{"compound": "TaCrMo4C4", "space_group": "P2/m", "method": "BLYP", "N(E) within ~0.4 eV of EF [states/eV per atom]": 0.640, "spin polarization ratio near the Fermi energy [%]": 13.19, "maximum spin magnetic moment on a single atom [Bohr magnetons]": 1.574}
{"compound": "(110) SnCdPb2Te4 surface", "space_group": "P4mm", "system": "6.3 Å film", "method": "PBEsol", "E_vac − E_CBM [eV]": 4.10}
{"compound": "BaSi2", "space_group": "Pnma", "system": "Be substituting for Si (site 3 of 3), 1 in 16", "method": "PBEsol", "cell parameter a [angstrom]": 8.775, "unit cell dimension b [angstrom]": 6.655, "cell parameter along the c axis [angstrom]": 11.29, "avg. dopant–NN distance (3 neighbors) [angstrom]": 2.306, "change in cell volume per atom [%]": -0.971}
{"compound": "InSiO3", "space_group": "P-31m", "system": "(11-20) surface, 4.8 Å film", "method": "r2SCAN+D4", "E_vac − E_VBM [eV]": 7.45}
{"compound": "Cs2Sb", "space_group": "Pnma", "system": "(010) surface, 9.5 Å film", "method": "PET-MAD-S 1.6+D3(BJ) (machine-learned potential)", "γ_surf [J/m²]": 0.32}
{"compound": "Ir2AuZn3", "space_group": "P4/mmm", "system": "(110) surface, 4.4 Å film", "method": "HSE06", "workfunction [eV]": 4.63}
{"compound": "Zr2Ba2O5", "space_group": "P4/mmm", "method": "M06-SX", "calculated max. energy gap near EF [eV]": 2.860}
{"compound": "high-pressure clinoenstatite (MgSiO3)", "space_group": "C2/c", "system": "Cr substituting for Si, 1 in 8", "method": "r2SCAN+rVV10", "total spin magnetic moment of the cell [Bohr magnetons]": 2, "maximum spin magnetic moment on a single atom [Bohr magnetons]": 1.551}
{"compound": "TlHgAsS3", "space_group": "Cmce", "system": "Cd substituting for Tl, 12.5% Cd", "method": "r2SCAN", "cell parameter a [angstrom]": 8.449, "unit cell dimension b [angstrom]": 8.965, "cell parameter along the c axis [angstrom]": 16.48, "avg. dopant–NN distance (9 neighbors) [angstrom]": 3.164, "change in cell volume per atom [%]": -0.685}
{"compound": "ZnHgSe2", "space_group": "Pmn2_1", "method": "Stillinger-Weber (force field)", "bulk modulus K [GPa]": 59}
{"compound": "HCoO2", "space_group": "R-3m", "method": "B1WC", "calculated max. energy gap near EF [eV]": 3.235, "calculated gap between the highest occupied and lowest unoccupied levels [eV]": 3.235}
{"compound": "CrMo5C6", "space_group": "Imm2", "system": "S replacing C (SC) (next to 1 Cr and 5 Mo), 1 in 12", "method": "HSE06", "N(E) within ~0.4 eV of EF [states/eV per atom]": 0.166}